Calculated properties

[r²SCAN+rVV10] rubidium yttrium plutonium sulfide (Rb₂YPuS₄) (P2/m): field gradient Vzz (Y) = 2.46 ×10²¹ V/m², field gradient's asymmetry (Y) = 0.05
[r²SCAN+rVV10] α-HgI2 (P42/nmc): field gradient Vzz (I) = -51.2 ×10²¹ V/m², field gradient's asymmetry (I) = 0.44, quadrupole coupling size (I) = 852 MHz, highest NQR line (I) = 247 MHz